Calculated properties

- SiCl(CH₃)₃ + CF₃ → SiCl(CH₂)(CH₃)₂ + CHF₃ (abstraction, gas phase): PW6B95-D3(BJ)//ωB97X-D3(BJ) (remark: the same calculation in ωB97M-V missed its lab check on activation energies) enthalpy of the doublet transition state relative to the separated reactants at 298 K 33.6 kJ mol⁻¹
- Si2N2O in Cmc21, Al on Si's site next to Al on Si's site, charge -1, spin 1/2, about C1 symmetry, nucleus: Si with 1 O at 1.62 Å and 3 N at 1.71 to 1.73 Å, 1.73 Å from the atom with the most spin: r²SCAN on HSE06 geometries (remark: the isotropic part lacks core polarization) isotropic part of the ²⁹Si hyperfine tensor 31.2 MHz, ²⁹Si anisotropic HFCC A_aniso (A∥ = A_iso + 2A_aniso) -0.32 MHz
- amorphous gallium zinc oxide with an atomic Ga:Zn ratio of 2:1, Zn atom (bonded to 4 O; to 5 O without the defect; 2.33 Å from the defect) at an O vacancy (charge 0; the missing O was bonded to 2 Ga and 2 Zn; nearest metals Zn at 2.1 Å, Ga at 2.2 Å, Ga at 2.2 Å, Zn at 2.3 Å and Ga at 3.5 Å): r2SCAN (remark: not checked against measurements; a learned potential made the glass; with the core hole its sign may differ) Zn 1s BE shift (initial state only) vs. mean Zn BE of the defect-free film 0.44 eV, initial-state Zn 1s core-level shift (CLS) from the same atom's binding energy in the pristine structure 0.32 eV
- bare Ni(111) substrate, ordered monolayer of the sulfonic acid C8H18O3S (R-SO3H → RSO3* + ½ H2, R = octyl), 1-molecule cell, 3.21 molecules/nm²: optB88-vdW on rev-vdW-DF2 geometries (remark: not checked against measurements) ΔE_rxn per molecule (vs uncoated surface + gas, negative if favourable) -2.05 eV
- amorphous indium gallium zinc oxide with an atomic ratio of In:Ga:Zn = 2:1:3, O atom (bonded to 1 In, 1 Ga and 2 Zn; 3.41 Å from the defect) at an O vacancy (charge 0; the missing O was bonded to 2 In and 1 Zn; nearest metals Zn at 1.3 Å, In at 2.1 Å, In at 2.2 Å, Ga at 2.9 Å and Ga at 3.0 Å): LAK on r²SCAN geometries (remark: such values missed their lab check; a learned potential made the glass) electric quadrupole coupling constant C_Q of the O-17 nucleus -2.88 MHz
- reaction Rh(C2H4)2Cp(g) + 5 NH3(g) → Rh(s) + 2 C2H4(g) + 5 HCN(g) + 15/2 H2(g): ωB97M(2) with measured sublimation enthalpies (remark: the same calculation in ωB97M-V missed its lab check) ΔH_rxn(298 K) 8.50 eV
- Cd in P63/mmc, cleavage on the (10-10) plane, cut between atomic planes 1.71 Å apart: r2SCAN decohesion stress at 1.05 Å opening without atomic relaxation 6.52 GPa, decohesion stress at 1.4 Å opening without atomic relaxation 4.43 GPa, decohesion stress at 1.9 Å opening without atomic relaxation 2.56 GPa, decohesion stress at 2.6 Å opening without atomic relaxation 1.23 GPa, decohesion stress at 3.6 Å opening without atomic relaxation 0.38 GPa
- near-interface trivalent silicon (two Si back bonds, one O back bond), HfO₂ on Si(001), 0.6 Å into the Si from interface 2, the lower (001) face of Si against HfO2, total charge 0, reaction: Si• + HCl → Si-Cl + H: r2SCAN (remark: one path at one site in one model; the released atom ends up bonded, not free; not checked against measurements) EFS relative to neutral DB + HCl(g) -0.32 eV
- MoO₂I₂(a) → MoOI₂(a) + O(a) on the Mo(321) surface with a preadsorbed boron density of 16.2 atoms/nm², 1.11 nm² surface supercell: rev-vdW-DF2 (remark: this method missed its lab check on clean surfaces' barriers; it may split as it lands; the saddle has no imaginary mode on a rigid slab; the surface itself rearranges; the search may have missed a lower arrangement of the layer) activation energy (Ea) relative to the adsorbed reactant state 0.91 eV
- reaction Al(CH3)* → Al* + CH3* on Al/Rh-terminated RhAl(110) precovered with 4.0 Cl per nm², 1.01 nm² surface supercell: harmonic transition-state theory on optB88-vdW//rev-vdW-DF2 (remark: the same calculation in rev-vdW-DF2 missed its lab check on clean surfaces' barriers; the layer rearranges into a higher form than its reference, and a lower one may exist; an adsorbed state may be short-lived; the barrier may be too high, as the path starts above the reactants' lowest state) lg(k_rev/s⁻¹) at 300 °C, site-normalised, unit coverages 10.1
- copper (Cu) in Fm3̄m, No. 225, cleavage through a sheet of S on Cu sites in the (111) plane, S at the cleaved surface after relaxation, S areal density 9.04 nm⁻², i.e. 1 per 2 in-plane primitive cells, uncharged cell, interlayer spacing 2.06 Å at the cut: r2SCAN electron work function (of the face with S) 5.02 eV
- amorphous indium gallium zinc oxide with an atomic ratio of In:Ga:Zn = 2:1:2, O atom (bonded to 2 In and 1 Ga; 3.76 Å from the defect) at an O vacancy (charge 0; the missing O was bonded to 1 In, 1 Ga and 1 Zn; nearest metals Ga at 1.6 Å, In at 1.6 Å, Zn at 2.0 Å, In at 3.3 Å and Zn at 3.4 Å): HSE06 on r²SCAN geometries (remark: such values missed their lab check; a learned potential made the glass) electric quadrupole coupling constant C_Q of the O-17 nucleus 4.16 MHz
- amorphous In-Ga-Zn oxide (In:Ga:Zn = 1:3:6), O atom (bonded to 1 Ga and 3 Zn; 1.53 Å from the defect) at interstitial H (charge +1; as a hydroxyl; nearest metals Ga at 2.2 Å, Zn at 2.3 Å, Zn at 2.3 Å, Zn at 2.7 Å and Zn at 2.8 Å): r2SCAN (remark: not checked against measurements; a learned potential made the glass; includes a lasting rearrangement of the glass; without the cell's charged background, about 0.2 eV higher per unit of positive charge; with the core hole its sign may differ) O 1s BE shift (initial state only) vs. mean O BE of the defect-free film -0.12 eV, initial-state O 1s core-level shift (CLS) from the same atom's binding energy in the pristine structure 0.15 eV
- tantalum trialuminide (TaAl₃) in I4/mmm, No. 139, D0₂₂ type, tensile loading along [100] superimposed on 4 GPa hydrostatic pressure held fixed, remaining stresses relaxed, stress and strain referred to the pressurized reference state: r2SCAN (remark: not checked against measurements; in r2SCAN an instability sets in before the peak) theoretical tensile strength, taken at the first true-stress peak 25.4 GPa, engineering strain at the peak of the tensile stress–strain curve 14.6 %
- titanium monosilicide (TiSi) in Pnma, No. 62, dissolved Cu, element-rich limits at μi = μi(pure element) or where a vacancy formation energy reaches zero, other compounds neglected: RPBE on r²SCAN geometries (remark: the same calculation in r2SCAN missed its lab check; this route is in doubt) equilibrium activation energy for diffusion by the Si vacancy mechanism, relative to its most stable site (Ti-rich limit) 3.84 eV, Si-rich equilibrium activation enthalpy of diffusion via V_Si, with its most stable site as the zero of energy 5.32 eV
- an As dangling bond (backed by two Ga and one In) with added Cl near the interface of Al2O3 on In0.5Ga0.5As(110), 1.0 Å into the In0.5Ga0.5As from interface 2, the lower (110) face of In0.5Ga0.5As against Al2O3: r2SCAN (remark: one site in one model; the site was built around H, so may be tight; a lower structure may be missing; the passivant also bonds to other atoms; a nearby site is lower; a lower state of another sort isn't counted; not checked against measurements) energy cost of removing the bound Cl as a free atom with the Fermi energy at the valence band edge Ev of In₀.₅Ga₀.₅As 1.21 eV, chlorine binding energy referenced to the isolated atom (Fermi energy at the center of the In₀.₅Ga₀.₅As bandgap, positive if favorable) 1.11 eV, binding energy relative to an isolated Cl atom with the Fermi level at the conduction band minimum of In₀.₅Ga₀.₅As (positive = bound) 1.02 eV
- α-cristobalite SiO₂ cut along the (101) plane and hydroxylated to 4.9 Q³ Si–OH groups per nm², etch step (*O)SiF3 + HF(g) + NH3(g) → *OH + NH3(g) + SiF4(g) (HF breaking the last Si-O back bond, with NH3 as the proton's relay), 1.63 nm² supercell: r²SCAN+rVV10 (remark: a proton is already shared or passed in the adsorbed state; the saddle covers only a later part of the step) zero-point vibrational energy (ZPVE) correction to the barrier height from the adsorbed state -0.09 eV
- carbon (C) in Fd3̄m, No. 227, substitutional lithium dopant (LiC), charge -1, spin 1, about Cs symmetry, nucleus: C with 4 C at 1.53 to 1.55 Å, 2.38 Å from the atom with the most spin, mean of 4 alike: HSE06 principal ¹³C hyperfine coupling constant of smallest magnitude 11.7 MHz, principal ¹³C hyperfine coupling constant of intermediate magnitude 11.8 MHz, ¹³C hyperfine principal value Azz (largest in magnitude) 18.9 MHz, core contribution to A_iso(¹³C) -2.26 MHz
- the gas-phase protolysis RuCl2(CO)3 + HI → RuClI(CO)3 + HCl: transition-state theory with Eckart tunneling on PBE0-D3(BJ)//ωB97X-D3(BJ) (remark: the same calculation in ωB97M-V missed its lab check on rates; in ωB97M-V at 300 °C it's limited by collisions, so only an upper bound; overstated, as the saddle lies below the reactants) base-10 logarithm of the limiting high-pressure rate constant k∞ in cm³ molecule⁻¹ s⁻¹ at 100 °C -9.6, base-10 logarithm of the limiting high-pressure rate constant k∞ in cm³ molecule⁻¹ s⁻¹ at 200 °C -9.6, base-10 logarithm of the limiting high-pressure rate constant k∞ in cm³ molecule⁻¹ s⁻¹ at 300 °C -9.5, base-10 logarithm of the limiting high-pressure rate constant k∞ in cm³ molecule⁻¹ s⁻¹ at 400 °C -9.5
- silicon (Si), platinum–antimony defect pair (PtSi–SbSi), charge 0, spin 1/2, about Cs symmetry, nucleus: Si with 1 Pt at 2.33 Å and 3 Si at 2.33 to 2.36 Å, 2.33 Å from the atom with the most spin: HSE06 (remark: the isotropic part lacks core polarization) isotropic part of the ²⁹Si hyperfine tensor -123 MHz, ²⁹Si anisotropic HFCC A_aniso (A∥ = A_iso + 2A_aniso) -24.7 MHz
- hafnon (hafnium silicate), phosphorus–vacancy defect pair (PSi–VO), charge -1, atom: P with 2 O at 1.65 Å and 1 Si at 2.36 Å, part of the defect: r²SCAN ΔSCF (remark: such values missed their lab check, which had only other elements) P 2p binding energy minus that of phosphorus substituting for silicon in charge state +1 -4.54 eV, P 2p initial-state CLS vs. P_Si (q = +1) -3.62 eV, core-hole screening contribution to the P 2p binding-energy shift with respect to substitutional P_Si with charge +1 -0.92 eV
- vanadium nitride (VN) in P6̄m2, No. 187, molybdenum dopant on a vanadium site (Mo_V), element-rich limits at μi = μi(pure element) or where a vacancy formation energy reaches zero, other compounds neglected: PBEsol on r²SCAN geometries (remark: not checked against measurements) Mo impurity formation energy in the V-rich limit, referenced to bulk Mo 1.19 eV, Mo impurity formation energy in the N-rich limit, referenced to bulk Mo -1.57 eV
- monoclinic gallium oxide, carbon–hydrogen defect pair (C_O–Hᵢ), 3-fold Ga-coordinated O site, mean distance 1.91 Å, total magnetic moment 0 μB for q = +3 and 1 μB for q = +2, metastable configuration for q = +3: DD-r²SCAN (remark: it has rearranged away from the named sites; one charge is never the lowest (negative U); the host also self-traps holes; such barriers missed their lab check, and real ones can be far lower) height of the crossing point above the initial-state minimum in the configuration coordinate diagram, hole capture at q = +2 0.12 eV, Marcus-theory energy barrier to hole capture, initial charge +2 0.12 eV
- amorphous indium gallium oxide with an atomic In:Ga ratio of 3:1, In atom (bonded to 5 O at 2.04 to 2.44 Å), pristine structure from quench run 8: r²SCAN with semicore states (remark: such values missed their lab check, which had only other elements; a learned potential made the glass) indium-115 quadrupolar coupling C_Q 245 MHz